* rhombohedral sodium sulphide (Na2S) (space group R3m): r²SCAN largest longitudinal piezoelectric stress coefficient e 0.84 C/m², largest longitudinal piezoelectric strain coefficient d 25.8 pC/N, largest longitudinal piezoelectric voltage coefficient g 240.3 mV m/N, largest piezoelectric shear coefficient of any cut 18.8 pC/N, hydrostatic piezoelectric coefficient 24.4 pC/N, largest coupling k² of a plate's longitudinal thickness vibration 19.9 %
* CaMgTl (space group P-62m): r2SCAN, for the best-conducting or the mean polarisation (remark: above a zero of ε1 at 1.39 eV that is too damped to count) energy of the lowest plasmon for the best-conducting or the mean polarisation 10.48 eV
* hexagonal Sr2PdSiC6 (space group P-6m2), wavelength: 800, thickness: 10: GGA-PBEsol least plasma energy over polarisations 1.00 eV, reflectance at 800 nm 66 %, plasmonic quality −ε1/ε2 at 800 nm 0.97, lightness L* 78, redness a* 2, yellowness b* 24
* tetragonal magnesium metaborate (MgB2O4) (space group P4/mbm): a learned potential, on a structure that the potential relaxed and DFT didn't volume by a learned potential, on a structure that it relaxed and DFT didn't 11.56 Å³ per atom, formation energy by a learned potential, on a structure that it relaxed and DFT didn't -2.727 eV per atom, energy above rivals by a learned potential, on a structure that it relaxed and DFT didn't 175 meV per atom
* trigonal BaSi2 (space group P-3m1): r2SCAN+rVV10 calculated band gap 0.00 eV [experimental value: BaSi2 (Pnma): band gap 1.3 eV]
* rhombohedral Hg2UO4 (space group R-3m): r2SCAN+rVV10 density 10.44 g/cm³, energy above competing phases -2 meV/atom, cohesive energy 4.68 eV/atom
* orthorhombic NaLiWO4 (space group Imma): r²SCAN energy of formation -2.35 eV per atom
* rhombohedral Zn3SeS2 (space group R3m): r2SCAN, static, by perturbation theory powder's static d 7.69 pm/V, static d for like polarisations in the best direction 14.89 pm/V
* cubic Mn2AuHg (space group Fm-3m): r²SCAN spin polarisation of the current, negative for the minority spin 0.0 %, lowest plasma frequency of any direction 5.66 eV, highest plasma frequency of any direction 5.66 eV, resistivity times mean free path 11.2 10⁻¹⁶ Ω m², resistivity times mean free path, along the best axis 11.2 10⁻¹⁶ Ω m², resistivity times mean free path, along the worst axis 11.2 10⁻¹⁶ Ω m²
* chalcostibite CuSbS2 (space group Pnma): r2SCAN+D4 net moment 0.00 μB per atom
* cubic RbGaSiF6 (space group F-43m): HSE calculated band gap 6.55 eV
* cubic cadmium hexafluorozirconate (CdZrF6) (space group Fm-3m): r²SCAN net moment 0.00 μB per atom
* tetragonal BaCu2S2: r2SCAN+rVV10, without spin-orbit coupling mean electron mass 0.31 electron masses
* rock-salt calcium sulphide, gap: G0W0: the Bethe-Salpeter equation (on r2SCAN's bands, from G0W0's gap) calculated photon energy of the first bright exciton (counted from G0W0's gap) 5.03 eV
* BaB4O7 (space group Ama2): r²SCAN energy of formation -2.72 eV per atom
* tetragonal ordered Ge0.8Si0.2 (space group I4_1/a): r2SCAN+rVV10 static permittivity 14.9
* hexagonal Rb3Bi: r2SCAN+rVV10 density 3.84 g/cm³, energy above competing phases -96 meV/atom, cohesive energy 1.74 eV/atom [experimental value: Rb3Bi (cubic, Fm-3m): density 4.27 g/cm³ (X-ray density)]
* monoclinic potassium ditungstate (K2W2O7) (space group P2_1/c): r²SCAN calculated band gap 2.87 eV
* tetragonal NaLi3Zn2I8 (space group P-4): the Wannier-Mott model (on r2SCAN's masses and permittivity) binding energy of the exciton by the Wannier-Mott model 0.446 eV, radius of the exciton by the Wannier-Mott model 4.8 Å
* cubic Y2HgS4 (space group Fd-3m): r²SCAN net moment 0.00 μB per atom
* Ti3AlC (space group Pm-3m): r²SCAN share of sunlight that a flat surface absorbs 50 %, plasmonic quality −ε1/ε2 at 450 nm 0.16, reflectance at 450 nm 56 %, contrast of the reflectance between polarisations at 450 nm 0 points
* ScSn2 (space group I41/amd): r²SCAN plasma energy in r2SCAN 4.34 eV, resistivity at 300 K of a square wire 8 nm wide in r2SCAN 41.0 μΩ cm, phonon-limited resistivity at 77 K by Ziman's formula in r2SCAN 5.47 μΩ cm, rise of the phonon-limited resistivity with temperature at 300 K in r2SCAN 0.354 % per K, Drude lifetime of the electrons at 300 K in r2SCAN 8.4 fs, ratio of the highest to the lowest resistivity by direction in r2SCAN 2.68
* tetragonal potassium pentafluoroaluminate (K2AlF5) (space group P4/mmm): r²SCAN net moment 0.00 μB per atom
* cubic K3AgF4 (space group Pm-3m): HSE calculated least direct gap 5.52 eV